r²SCAN gives an O atom (bonded to 2 In and 1 Ga; 3.15 Å from the defect) at an O vacancy (charge 0; the missing O was bonded to 1 In and 2 Ga; nearest metals Ga at 1.5 Å, Ga at 1.7 Å, In at 2.4 Å, In at 3.2 Å and Ga at 3.6 Å) in non-crystalline InGaZnO4 formed by cooling at 3 kelvin per picosecond (remark: not checked against measurements; a learned potential made the glass; with the core hole its sign may differ) an O 1s BE shift (initial state only) vs. mean O BE of the defect-free film of -0.10 eV and a defect-induced initial-state shift in the O 1s binding energy of the same atom of 0.08 eV.
r²SCAN gives an O atom (bonded to 1 In, 1 Ga and 1 Zn; 3.43 Å from the defect) at interstitial H (charge -1; as H on metal; nearest metals Ga at 1.6 Å, In at 2.4 Å, Zn at 2.9 Å, Ga at 2.9 Å and Ga at 3.0 Å) in amorphous In-Ga-Zn oxide (In:Ga:Zn = 1:3:6) (remark: not checked against measurements; a learned potential made the glass; usually not the lowest form at this charge; without the cell's charged background, about 0.2 eV higher per unit of positive charge; with the core hole its sign may differ) an O 1s BE shift (initial state only) vs. mean O BE of the defect-free film of -0.02 eV and a defect-induced initial-state shift in the O 1s binding energy of the same atom of -0.01 eV.
r²SCAN predicts that an O atom (bonded to 1 In, 1 Ga and 1 Zn; 3.35 Å from the defect) at interstitial H (charge +1; as a hydroxyl; nearest metals Ga at 2.4 Å, Ga at 2.4 Å, Ga at 2.7 Å, Ga at 2.8 Å and Ga at 3.2 Å) in amorphous In-Ga-Zn oxide (In:Ga:Zn = 1:2:1) (remark: not checked against measurements; a learned potential made the glass; includes a lasting rearrangement of the glass; without the cell's charged background, about 0.2 eV higher per unit of positive charge; with the core hole its sign may differ) has an O 1s BE shift (initial state only) vs. mean O BE of the defect-free film of -0.45 eV and a defect-induced initial-state shift in the O 1s binding energy of the same atom of 0.26 eV.
r²SCAN predicts that an O atom (bonded to 1 In and 2 Zn; 2.44 Å from the defect) at an O vacancy holding two H (charge 0; as two H on metals; the missing O was bonded to 1 In and 3 Zn; nearest metals Zn at 1.8 Å, In at 2.1 Å, Zn at 2.1 Å, Zn at 2.6 Å and Zn at 3.5 Å) in amorphous InGaZnO_x (In/Ga/Zn molar ratio 1/1/2) (remark: not checked against measurements; a learned potential made the glass; with the core hole its sign may differ) has an O 1s BE shift (initial state only) vs. mean O BE of the defect-free film of -0.72 eV and a defect-induced initial-state shift in the O 1s binding energy of the same atom of -0.08 eV.
r²SCAN gives an O atom (bonded to 2 In and 2 Zn; 2.93 Å from the defect) at interstitial H (charge -1; as H on metal; nearest metals In at 1.8 Å, Ga at 2.6 Å, Zn at 2.7 Å, Zn at 2.7 Å and In at 2.7 Å) in amorphous InGaZnO_x (In/Ga/Zn molar ratio 2/1/1) (remark: not checked against measurements; a learned potential made the glass; usually not the lowest form at this charge; includes a lasting rearrangement of the glass; without the cell's charged background, about 0.2 eV higher per unit of positive charge; with the core hole its sign may differ) an O 1s BE shift (initial state only) vs. mean O BE of the defect-free film of -0.74 eV and a defect-induced initial-state shift in the O 1s binding energy of the same atom of -0.09 eV.
r²SCAN gives an O atom (bonded to 2 Ga and 1 Zn; 3.48 Å from the defect) at an O vacancy holding one H (charge +1; as H on metal; the missing O was bonded to 2 In and 2 Zn; nearest metals Zn at 1.8 Å, In at 2.2 Å, Zn at 2.6 Å, In at 3.1 Å and Ga at 3.1 Å) in amorphous InGaZnO_x (In/Ga/Zn molar ratio 3/1/1) (remark: not checked against measurements; a learned potential made the glass; without the cell's charged background, about 0.2 eV higher per unit of positive charge; with the core hole its sign may differ) an O 1s BE shift (initial state only) vs. mean O BE of the defect-free film of 0.29 eV and a defect-induced initial-state shift in the O 1s binding energy of the same atom of 0.13 eV.
r²SCAN gives an O atom (bonded to 3 In; 3.61 Å from the defect) at an O vacancy (charge +2; the missing O was bonded to 4 In; nearest metals In at 2.3 Å, In at 2.3 Å, In at 2.3 Å, In at 2.5 Å and In at 3.3 Å) in a-InZnO (In:Zn = 1:1) (remark: not checked against measurements; a learned potential made the glass; the structure isn't a minimum in HSE06; includes a lasting rearrangement of the glass; without the cell's charged background, about 0.2 eV higher per unit of positive charge; with the core hole its sign may differ) an O 1s BE shift (initial state only) vs. mean O BE of the defect-free film of -0.64 eV and a defect-induced initial-state shift in the O 1s binding energy of the same atom of -0.39 eV.
r²SCAN gives an O atom (bonded to 2 In, 1 Ga and 1 Zn; 3.28 Å from the defect) at interstitial H (charge -1; as a hydroxyl; nearest metals Ga at 2.3 Å, In at 2.5 Å, In at 2.7 Å, In at 2.9 Å and Zn at 3.2 Å) in amorphous In-Ga-Zn oxide (In:Ga:Zn = 2:2:1) (remark: not checked against measurements; a learned potential made the glass; metals trap two of the electrons, and in HSE06 such forms are almost never as stable as charge +1; without the cell's charged background, about 0.2 eV higher per unit of positive charge; with the core hole its sign may differ) an O 1s BE shift (initial state only) vs. mean O BE of the defect-free film of 0.06 eV and a defect-induced initial-state shift in the O 1s binding energy of the same atom of -0.29 eV.